[HSE06] bixbyite In2O3 (space group Ia-3), C on O's site next to Ga on In's site, in its lowest form at each charge (remark: the supercell may bias an open shell's anisotropy; not checked against measurements): lowest principal value of the elastic dipole (positive if it expands the crystal) (charge +3, Fermi level at the valence band top) = 10.6 eV, middle principal value of the elastic dipole (positive if it expands the crystal) (charge +3, Fermi level at the valence band top) = 15.4 eV, highest principal value of the elastic dipole (positive if it expands the crystal) (charge +3, Fermi level at the valence band top) = 24.9 eV
[LC-ωPBE-D3(BJ)/SMD//B3LYP-D4] the aqueous cleavage of the Ge-Ge bond of Ge(GeH3)(OH)2-GeH3 (a cluster model of germanium) by F⁻, 2 further explicit waters, etchant at 1 mol/L, an alternative to the lowest path found, direct path with no adduct (remark: this method missed its lab check; ωB97M-V's barriers for Ge and SiGe are far above those from measured etch rates): Gibbs energy barrier at 25 °C (largest rise from the reactants or any minimum reached first) = 119.0 kJ/mol
[DD-r2SCAN] carbon (C) (space group Fd-3m), complex of Be at a substitutional site and Sn at a substitutional site, most stable configuration of each charge state: lowest principal value of the elastic dipole (positive if it expands the crystal) (charge 0) = 23.5 eV, middle principal value of the elastic dipole (positive if it expands the crystal) (charge 0) = 58.0 eV, highest principal value of the elastic dipole (positive if it expands the crystal) (charge 0) = 58.0 eV
[r2SCAN ΔSCF on r2SCAN+rVV10 geometries] hydroxyl-covered wurtzite-type ZnO(0001) bearing 5.6 bridge-bonded OH groups per square nanometer, surface Zn atom (bonded to 4 O; 1.3 Å below the adsorbate-free surface's top heavy atom; one of 2 alike) beside intact adsorbed BF3, θ = 0.92 nm⁻² (remark: its lab check passed, but had no case like this; the slab has an unscreened polarization field; the slab's own field lowers the top's lines by roughly 0.2 eV against the substrate's; a bond of the surface opens): core-level Zn 2p3/2 binding-energy shift (relative to the substrate's own line) = 0.37 eV, initial-state part of the Zn 2p3/2 shift (relative to the substrate's own line) = 0.11 eV
[DD-PBE0 on HSE06 geometries] monoclinic zirconia (space group P21/c), complex of a substitutional N impurity at the O site and a substitutional Nb impurity at the Zr site, charge -1, spin 1/2, on the O site with 4 Zr at a mean 2.21 Å, about C1 symmetry, nucleus: Zr with 6 O at 2.07 to 2.31 Å and 1 N at 2.19 Å, 3.34 Å from the atom with the most spin (remark: not checked against measurements): quadrupole coupling eQVzz/h of ⁹¹Zr = 32.1 MHz
[rev-vdW-DF2//r2SCAN+rVV10] otherwise clean GaAs(001)-c(4×4)β, reaction C(CH3)3* → H* + CH2C(CH3)2(g) (β-hydride elimination; the group's β H atom goes to a surface As atom that is two bonds from its site) at the two atoms of one dimer (As-C(CH3)3 and bare As), the dimer is the middle one of its block, 1.28 nm² cell (remark: not checked against measurements; a higher saddle may lie on the way; the saddle covers only part of the step): activation barrier = 1.35 eV
[RPBE//r2SCAN+rVV10] α-cristobalite SiO2(101) surface with a single-silanol density of 4.9 nm⁻², reaction O-Ga(NMe2)2* + H → O-Ga(NMe2)(NMeCH2)* + H2 (hydrogen abstraction by a radical; following O-H* + Ga(NMe2)3 → O-Ga(NMe2)2* + HNMe2; the grafted Ga is bonded to one O and one OH of the surface), in-plane supercell area 1.63 nm² (remark: not checked against measurements): adsorption energy before reaction (negative if bound) = 0.05 eV, reaction energy (from the separated reactants to the separated products) = -0.70 eV, reaction energy (from the separated reactants to the separated products, at the best site found) = -0.84 eV, reaction energy (from the separated reactants to the adsorbed products, before desorption) = -0.62 eV
[r2SCAN molecular dynamics] bare Cu(100) surface, one impact of a neutral 25 eV Ar atom, target at 0 K, bombarded at normal incidence, line of incidence 0.95 and 1.75 Å from two Cu atoms in the top surface plane, depth zero at the highest host atom, negative on the vacuum side (remark: one trajectory, not a mean): kinetic energy of the projectile (at 1.2 fs) = 25.03 eV, kinetic energy of the projectile (at 7.1 fs) = 24.98 eV, kinetic energy of the projectile (at 13 fs) = 24.78 eV, kinetic energy of the projectile (at 19 fs) = 23.73 eV, kinetic energy of the projectile (at 25.3 fs) = 17.79 eV, kinetic energy of the projectile (at 29.9 fs) = 9.41 eV
[HSE06] near-interface Ga vacancy, HfO2 on (110) GaAs, 5.0 Å toward the GaAs interior from interface 2, at the lower (110) face of GaAs against HfO2, 4 As neighbour shell (remark: one site in one model; a metastable level; a broken-symmetry spin state; this method missed its lab check): vertical level above valence band of GaAs (charge -1 to -2) = 0.67 eV, relaxation energy after the vertical transition (charge -1 to -2) = 0.31 eV, vertical level above valence band of GaAs (charge -2 to -1) = 0.15 eV, relaxation energy after the vertical transition (charge -2 to -1) = 0.21 eV, mass-weighted displacement ΔQ between the charge states (-1/-2) = 4.0 amu^½ Å
[LAK on r2SCAN geometries] amorphous gallium zinc oxide with an atomic Ga:Zn ratio of 2:1, O atom (bonded to 3 Ga; 3.09 Å from the defect) at an O vacancy holding one H (charge -1; as H on metal; the missing O was bonded to 3 Ga; nearest metals Ga at 1.5 Å, Ga at 2.0 Å, Zn at 2.7 Å, Ga at 2.8 Å and Zn at 3.4 Å) (remark: such values missed their lab check; a learned potential made the glass; metals trap two of the electrons): quadrupole coupling C_Q of ¹⁷O = 4.92 MHz
[HSE06 ΔSCF] o-Hf0.5Zr0.5O2(100) on a-SiO2, O atom (bonded to 1 Si at 1.62 Å and 1 Hf at 2.11 Å with an angle of 100°; 4.8 Å from the defect's centre; 0.8 Å into the amorphous SiO2 from the interface) at an O vacancy with 2 La in place of Hf and Zr beside it (charge -2; 0.8 Å into the orthorhombic Hf0.5Zr0.5O2 from the interface) in a stack (remark: atoms' shifts narrowly missed their lab check; one small model of the interface; the alloy is an ordered stand-in; includes this model's interface dipole): core-level O 1s binding-energy shift (relative to the mean line inside the orthorhombic Hf0.5Zr0.5O2 without the defect) = -0.35 eV
[PBEsol] Si(100)-(2×1) with coadsorbed NH2 and H (one pair per dimer, all NH2 along one edge of the dimer row), band of the Si-N stretch of NH2 bonded to Hf and Si (one mode per cell) at the reacting site after the step N-H* + Hf(NEtMe)4 → N-Hf(NEtMe)3* + HNEtMe, 1.2 nm² per periodic cell (remark: not checked against measurements; the product may have lower forms): infrared intensity (per cell, field normal to the surface) = 21 km/mol